DFT results

Q: What does DFT-PBEsol give for a sheet of gallium monoselenide (+2% in-plane biaxial strain)?
A: The ionization energy is 5.79 eV.

Q: What does DFT-PBE give for a sheet of MoSe2 (on the lattice of MoS2)?
A: The ionization energy is 5.18 eV.

Q: What does DFT-PBEsol give for a sheet of ZrHf₂Se₆?
A: The ionization energy is 5.48 eV.

Q: What does DFT-PBEsol give for a sheet of InScSb₂S₆ (remark: doubtful)?
A: The ionization energy is 5.68 eV.

Q: What does DFT-PBEsol give for a sheet of Bi₃SbTe₆?
A: The ionization energy is 5.27 eV.

Task: estimate the TPSS result for a sheet of ordered In₀.₅Ga₀.₅Se (remark: doubtful).
Answer: ionization energy 5.88 eV

Task: estimate the SCAN result for a sheet of Pt3TeSSe4 (+1.6% uniaxial strain along a shortest lattice vector, other dimensions held) (remark: doubtful).
Answer: ionization energy 6.02 eV

Q: What does DFT-HSE06 give for a sheet of CrPSe₄ (+3% in-plane biaxial strain)?
A: The ionization energy is 6.15 eV.

Task: estimate the DFT-HSE06 result for a sheet of MoS2.
Answer: ionization energy 6.32 eV

Task: estimate the DFT-PBE result for a sheet of Pb3GeSe4 (remark: doubtful).
Answer: ionization energy 3.78 eV

Q: What does HSE06@PBE give for a sheet of ordered PbS₀.₅Se₀.₅ (remark: doubtful)?
A: The ionization energy is 4.73 eV.

Q: What does HSE06@PBE give for a sheet of boron monoarsenide?
A: The ionization energy is 5.14 eV.

Task: estimate the DFT-PBEsol result for a sheet of tin(II) oxide (uniaxial strain εxx = +4%, x ∥ shortest lattice vector).
Answer: ionization energy 5.43 eV

Task: estimate the RPBE result for a sheet of hafnium(IV) sulfide (ε = +2% along the shortest lattice translation, zero transverse strain).
Answer: ionization energy 6.44 eV

Task: estimate the DFT-PBEsol result for a sheet of BiTeI (remark: doubtful).
Answer: ionization energy 5.88 eV

Task: estimate the HSE06@PBE result for a sheet of GST-124 (remark: doubtful).
Answer: ionization energy 4.69 eV